First-principles data

formula	case	theory	remark	result
amorphous HfO2 with 6.7 OH per nm², then modified (OH replaced by F: 6.7 per nm²)	recoil ejection of HfF from the surface, kick along the outward normal to the group HfF as a whole with ligands that it shared with its neighbours, which has 4 Hf-O, 2 Hf-F and 1 F-Hf bonds to the surface and whose Hf lies 3.49 Å below the highest atom, 1.19 nm² cell at 0 K, one trajectory after a recoil of 25.7 eV	r2SCAN molecular dynamics	a learned potential made the glass	gain in potential energy (at 237.01 fs) 15.81 eV; gain in potential energy (at 269.33 fs) 15.44 eV; gain in potential energy (at 302.95 fs) 16.91 eV
α-cristobalite SiO2(101) with 4.9 single silanols per nm² after addition of 1.2 HF per nm²	recoil ejection of H2O from the surface, 0.8522 eV recoil of H2O as a whole along the outward surface normal, no covalent bonds to the surface, H 0.12 Å below the highest atom, 1.63 nm² cell, 0 K, single trajectory	r2SCAN molecular dynamics	may be off, as the trajectory didn't conserve energy well	gain in potential energy (at 17.8 fs) 0.13 eV; gain in potential energy (at 37.3 fs) 0.34 eV; gain in potential energy (at 59.8 fs) 0.51 eV; gain in potential energy (at 88.3 fs) 0.63 eV